DFT-HSE06 gives monoclinic MnBiSe3 in C2/m (on the lattice of BiMnS3) a largest spin moment on one atom of 3.468 μB.